Calculated properties

According to r2SCAN+rVV10, the reaction O-H* + SiH2I2 → O-SiH2I* + HI on amorphous SiO2 with 4.1 OH per nm² (1.45 nm² cell) (remark: this method missed its lab check on barriers; one patch of a glass that a learned potential made; the slab has a lower form) has an activation barrier (from the adsorbed state) of 0.87 eV and a transition-state energy (relative to the separated reactants) of 0.17 eV.